formula	case	theory	remark	result
wurtzite GaN with La on 33.3% of the cation sites	(0001) film at -3% biaxial strain, one quasi-random Ga32La16N48 cell	LDA	not checked against measurements	low-frequency dielectric constant for E ⊥ c, clamped cell 17.56; static relative permittivity ε$_r$ along c at constant strain 19.68
neutral Cr atom interacting with a neutral Tc atom in vacuum	lowest-energy electronic solution found, head-on encounter, energy as E$_{CM}$	scalar-relativistic ωB97M-V	not checked against measurements	r$_{min}$ at 1 eV 1.612 Å; r$_{min}$ at 3 eV 1.515 Å; r$_{min}$ at 10 eV 1.369 Å; r$_{min}$ at 30 eV 1.205 Å; r$_{min}$ at 100 eV 0.991 Å; r$_{min}$ at 300 eV 0.794 Å